First-principles data

β-phase ZrF4(100) with a single added ZrF4 unit, ligand transfer F* + Si(CH3)4 → CH3* + SiF(CH3)3, which hands CH3 to the added Zr atom (originally bonded to 6 F), surface area of 1.54 nm² per cell; ωB97M-V//r2SCAN+rVV10 (remark: not checked against measurements); initial-state adsorption energy E_ads (negative values indicate binding): -0.48 eV; overall reaction energy, separated reactants to separated products: 0.78 eV; final-state energy before desorption, relative to the separated reactants: -0.14 eV; E_des of the gaseous product: 0.92 eV
α-cristobalite SiO2(101) surface with 4.9 single silanol groups/nm², reaction O-Ge(OMe)3* + Se(SiMe3)2 → O-Ge(OMe)2(Se(SiMe3))* + SiMe3(OMe) (ligand swap with a co-reactant; following O-H* + Ge(OMe)4 → O-Ge(OMe)3* + MeOH; the grafted Ge is bonded to one O of the surface), in-plane supercell area of 1.63 nm²; HSE06-D3(BJ)//r2SCAN+rVV10 (remark: not checked against measurements); initial-state adsorption energy ΔE_ads (negative if energetically favourable): -0.76 eV; overall reaction energy ΔE (isolated reactants → isolated products): -0.97 eV; overall reaction energy at the most favourable site found (isolated reactants → isolated products): -1.06 eV; reaction energy ΔE from non-interacting reactants to adsorbed products, desorption not included: -1.51 eV; gaseous product desorption energy: 0.54 eV
(001) surface of SnF4, ligand transfer F* + Hhfac → hfac* + HF, which hands hfac to a top Sn atom (originally bonded to 6 F), surface area of 1.65 nm² per cell; HSE06-D3(BJ)//r2SCAN+rVV10 (remark: not checked against measurements); initial-state adsorption energy E_ads (negative values indicate binding): -0.30 eV; overall reaction energy, separated reactants to separated products: 0.16 eV; final-state energy before desorption, relative to the separated reactants: 0.17 eV; E_des of the gaseous product: -0.01 eV
clean InAs(111)B(2×2) slab, reaction AsH3(g) → AsH2* + H* (dissociative adsorption) at two atoms of one trimer (bare As and bare As), A = 1.92 nm² per surface cell; HSE06-D3(BJ)//r2SCAN+rVV10 (remark: not checked against measurements); binding energy before reaction (negative if bound): -0.44 eV
Ge(100)-(2×1):H with one H per dimer atom, etch step (*Ge)2GeBr2 + HBr(g) → (*Ge)GeBr3 + *GeH (HBr breaking the Ge-Ge back bond; once the site has reacted with 1 HBr), simulation cell of 1.28 nm²; r2SCAN+rVV10 (remark: not checked against measurements); binding energy of the reactant to the surface (negative if bound): -0.22 eV; relative energy of the product (separated reactants = 0): -0.29 eV
amorphous Si3N4 surface bearing 4.3 fluorine atoms and 4.3 NH groups per square nanometer, etch step (*N)2(*NH)SiF + H2O(g) → (*N)2SiF(OH)···*NH2 (H2O adding across the Si-N back bond (to *NH)), initial d(Si–F) = 1.59 Å and d(Si–N) = 1.69, 1.80, 1.84 Å at the reacting Si, cell area 1.16 nm²; HSE06-D3(BJ)//r2SCAN+rVV10 (remark: not checked against measurements; one patch of a glass that a learned potential made; one site of one small amorphous model; the surface is metastable, as it has a lower form); binding energy of the reactant to the surface (negative if bound): -0.61 eV
(110) surface of ZnF2, ligand transfer F* + AlCl3 → Cl* + AlFCl2, which hands Cl to a top Zn atom (originally bonded to 5 F), surface area of 1.65 nm² per cell; ωB97M-V//r2SCAN+rVV10 (remark: not checked against measurements); initial-state adsorption energy E_ads (negative values indicate binding): -2.82 eV; overall reaction energy, separated reactants to separated products: -0.52 eV
RuO2(110) at zero adsorbate coverage, etch step CHF3(g) → CHF2 (on 1 O and 1 Ru) + F (on 1 Ru) (CHF3 breaking its C-F bond), surface area of 1.18 nm² per cell; r2SCAN+rVV10 (remark: not checked against measurements; r2SCAN+rVV10's magnetism here may be an artefact); initial-state adsorption energy E_ads (negative values indicate binding): -0.80 eV; energy of reaction, separated reactants to product: -2.09 eV